According to PBEsol, Co2FeGa (Fm-3m) has a phonon-limited resistivity at 300 K along the best direction of 6.09 μΩ cm, a mean spin polarisation of a current that phonons alone scatter of 89 %, a size of the mean spin polarisation of a current that phonons alone scatter of 89 % and a largest spin polarisation along any direction of a current that phonons alone scatter of 89 %.
At the r2SCAN level, CaAg5P (P4/nmm) shows a phonon-limited resistivity at 300 K along the best direction of 6.66 μΩ cm, a ratio of the highest to the lowest resistivity by direction of 21.30, a phonon-limited resistivity at 77 K by Ziman's formula in r2SCAN of 1.78 μΩ cm, a rise of the phonon-limited resistivity with temperature at 300 K in r2SCAN of 0.353 % per K, a Drude lifetime of the electrons at 300 K in r2SCAN of 33.1 fs and a plasma energy in r2SCAN of 3.89 eV.
At the PBEsol level, Heusler MgPd2In shows a phonon-limited resistivity at 300 K along the best direction of 6.43 μΩ cm, a ratio of the highest to the lowest resistivity by direction of 1.00 and a resistivity at 300 K of a square wire 8 nm wide of 17.4 μΩ cm.
According to PBEsol, PdAg2Hg (P4/mmm) has a phonon-limited resistivity at 300 K along the best direction of 4.26 μΩ cm, a ratio of the highest to the lowest resistivity by direction of 1.66, a phonon-limited resistivity at 77 K by Ziman's formula of 0.98 μΩ cm, a rise of the phonon-limited resistivity with temperature at 300 K of 0.35 % per K, a Drude lifetime of the electrons at 300 K of 31.4 fs and a plasma energy in PBEsol of 5.63 eV.
At the r2SCAN level, LiSrAuSnP (P4/nmm) shows a phonon-limited resistivity at 300 K along the best direction of 15.98 μΩ cm, a ratio of the highest to the lowest resistivity by direction of 17.64, a phonon-limited resistivity at 77 K by Ziman's formula in r2SCAN of 4.78 μΩ cm, a rise of the phonon-limited resistivity with temperature at 300 K in r2SCAN of 0.35 % per K, a Drude lifetime of the electrons at 300 K in r2SCAN of 12.1 fs and a plasma energy in r2SCAN of 4.17 eV.
At the PBEsol level, La5ThAl2 (Amm2) shows a phonon-limited resistivity at 300 K along the best direction of 174.92 μΩ cm, a ratio of the highest to the lowest resistivity by direction of 2.13, a phonon-limited resistivity at 77 K by Ziman's formula of 56.01 μΩ cm, a rise of the phonon-limited resistivity with temperature at 300 K of 0.34 % per K, a Drude lifetime of the electrons at 300 K of 2.2 fs and a plasma energy in PBEsol of 3.05 eV.
At the PBEsol level, LiTc3Pd2 (P-6m2) shows a phonon-limited resistivity at 300 K along the best direction of 18.17 μΩ cm, a ratio of the highest to the lowest resistivity by direction of 4.74, a phonon-limited resistivity at 77 K by Ziman's formula of 3.57 μΩ cm, a rise of the phonon-limited resistivity with temperature at 300 K of 0.365 % per K, a Drude lifetime of the electrons at 300 K of 5.8 fs and a plasma energy in PBEsol of 5.85 eV.
According to PBEsol, LaYIrI (P-3m1) has a phonon-limited resistivity at 300 K along the best direction of 37.77 μΩ cm, a ratio of the highest to the lowest resistivity by direction of 5.18, a phonon-limited resistivity at 77 K by Ziman's formula of 10.94 μΩ cm, a rise of the phonon-limited resistivity with temperature at 300 K of 0.34 % per K, a Drude lifetime of the electrons at 300 K of 25.4 fs and a plasma energy in PBEsol of 1.93 eV.